Calculated properties

compound	case	method	remark	result
a-HfO2 with an OH site density of 6.7 sites/nm²	reaction O-H* + HfCp2Me2 → O-Hf(C5H5)Me2* + CpH (HfCp2Me2 = bis(cyclopentadienyl)dimethylhafnium), 10 Pa gas pressure, 1.19 nm² cell	transition-state theory on optB88-vdW//r2SCAN+rVV10	r2SCAN+rVV10 missed its lab check on sticking probabilities; one patch of a glass that a learned potential made; with estimated vibrations	log10 of the net rate per site in s⁻¹, ignoring competing reactions (150 °C) -3.4; log10 of the net rate per site in s⁻¹, ignoring competing reactions (250 °C) -2.5; log10 of the net rate per site in s⁻¹, ignoring competing reactions (350 °C) -2.5; log10 of the net rate per site in s⁻¹, ignoring competing reactions (450 °C) -2.5
amorphous 1:1:4 indium-gallium-zinc oxide	O atom (neighbours Ga at 1.83 Å (which has 4 O), Zn at 1.98 Å (4 O), In at 2.14 Å (5 O)), quenched, defect-free, sample ID 3, 1 eV broadening applied, energy calibrant: measured ZnO peak	r2SCAN with half a core hole	not checked against measurements; a learned potential made the glass	peak cross-section of the O K-edge absorption (1st of 3 peaks) 1.12 Mb; peak cross-section of the O K-edge absorption (2nd of 3 peaks) 0.64 Mb; peak cross-section of the O K-edge absorption (3rd of 3 peaks) 0.52 Mb